DFT results

According to hybrid DFT (HSE06), a (10-1)-oriented surface of antimony(III) selenide (Sb2Se3) (#11) (outermost layer Se, subsurface SbSe2, from the bulk band edges) has an electron affinity (EA) of 4.34 eV. Measurements on Sb2Se3 (Pnma) find an electron affinity of 4.15 eV.